Computed values

Q: What does SevenNet-l3i5 (machine-learned potential) give for CuOSbSe (space group R3m, no. 160) (at 4 GPa)?
A: The average volume per atom is 17.8 Å³ per atom.

Q: What does GGA-PBEsol give for Co3Fe (space group C2/m, no. 12) (ε_biax = -1.2% in the (001) plane)?
A: The largest Co–ligand distance in the first coordination shell is 2.505 Å and the lattice strain perpendicular to the (001) planes is 1.196 %.

Task: estimate the GW (G0W0 from LDA) result for rock-salt CaS (space group Fm-3m) (at 1.5 GPa).
Answer: calculated minimum direct band gap 5.027 eV
Experiment gives CaS (Fm-3m) at ambient pressure a smallest direct gap of 5.3 eV.

Task: estimate the LAK result for FeO2Se2Ta (space group P2/m, no. 10).
Answer: calculated band gap 0.00 eV